Computed values

At the PET-OMat-S (machine-learned potential) level, YAg2Ga2 in I4/mmm (at 10 GPa) shows a V/N of 18.1 Å^3/atom.